## tetragonal NbRh9Ta2 (P4/mmm, #123)
r2SCAN meta-GGA results
resistivity–mean free path product along the worst axis: 11.2 ×10⁻¹⁶ Ω m²

## orthorhombic elemental mercury (Hg) (Cmmm, #65)
r2SCAN meta-GGA results
resistivity–mean free path product along the worst axis: 14.7 ×10⁻¹⁶ Ω m²